Computed values

We ran r²SCAN+rVV10 with HSE06 band edges on R-3 BaSnF6(10-10) on Fm-3m CaTe(100) and found that its valence offset (film less substrate) is -6.49 eV and its conduction offset (film less substrate) is -0.761 eV.

We ran r²SCAN+rVV10 with HSE06 band edges on BaMg$_2$As$_2$(0001) on top of TeO$_2$(110) and found that its valence offset (film less substrate) is 1.76 eV and its conduction offset (film less substrate) is -0.787 eV.

We ran r²SCAN+rVV10 with HSE06 band edges on NaYS$_2$(10$\bar{1}$4) on top of InP(110) and found that its valence offset (film less substrate) is -1.21 eV and its conduction offset (film less substrate) is 0.586 eV.

We ran r²SCAN+rVV10 with HSE06 band edges on MgAl$_2$O$_4$(110) on top of GaP(110) and found that its valence offset (film less substrate) is -3.47 eV and its conduction offset (film less substrate) is 1.59 eV.

We ran r²SCAN+rVV10 with HSE06 band edges on SrZnO$_2$(001) on top of LaBO$_3$(011) and found that its valence offset (film less substrate) is 1.25 eV and its conduction offset (film less substrate) is -1.62 eV.

We ran r²SCAN+rVV10 with HSE06 band edges on cubic CdSe(110) on top of cubic GeTe(100) and found that its valence offset (film less substrate) is -1.56 eV and its conduction offset (film less substrate) is -0.446 eV.

When SiSe$_2$(110) on top of Sr$_3$Sn$_2$O$_7$(100) is calculated with r²SCAN+rVV10 with HSE06 band edges, the valence offset (film less substrate) is -0.584 eV and the conduction offset (film less substrate) is -2.06 eV.

When BaMoO$_4$(001) on top of SiS$_2$(010) is calculated with r²SCAN+rVV10 with HSE06 band edges, the valence offset (film less substrate) is -0.930 eV and the conduction offset (film less substrate) is 0.719 eV.

We ran r²SCAN+rVV10 with HSE06 band edges on tetragonal BaTiO$_3$(110) on top of Mg$_2$Si(111), fit 2 and found that its valence offset (film less substrate) is -3.29 eV and its conduction offset (film less substrate) is -0.546 eV.

We ran r²SCAN+rVV10 with HSE06 band edges on K$_3$P(0001) on top of BaHI(001) and found that its valence offset (film less substrate) is 3.10 eV and its conduction offset (film less substrate) is 0.476 eV.

When Fd-3m MgSc2S4(110) on I-42d CuInS2(110) is calculated with r²SCAN+rVV10 with HSE06 band edges, the valence offset (film less substrate) is -1.45 eV and the conduction offset (film less substrate) is -0.0286 eV.

When F-43m InSb(110) on Fm-3m MgO(100), fit 2 is calculated with r²SCAN+rVV10 with HSE06 band edges, the valence offset (film less substrate) is 2.14 eV and the conduction offset (film less substrate) is -4.46 eV.

We ran r²SCAN+rVV10 with HSE06 band edges on ThOS(001) on top of CaS(100) and found that its valence offset (film less substrate) is 0.0232 eV and its conduction offset (film less substrate) is -1.52 eV.

We ran r²SCAN+rVV10 with HSE06 band edges on ZnPtF$_6$(01$\bar{1}$2) on top of cubic CdSe(110) and found that its valence offset (film less substrate) is -1.60 eV and its conduction offset (film less substrate) is 1.28 eV.

We ran r²SCAN+rVV10 with HSE06 band edges on PbTi$_3$O$_7$(001) on top of Bi$_2$Te$_3$(0001) and found that its valence offset (film less substrate) is -1.63 eV and its conduction offset (film less substrate) is 1.39 eV.

When P63/mmc WSe2(0001) on P-3m1 SnS2(0001) is calculated with r²SCAN+rVV10 with HSE06 band edges, the valence offset (film less substrate) is 2.18 eV and the conduction offset (film less substrate) is 1.31 eV.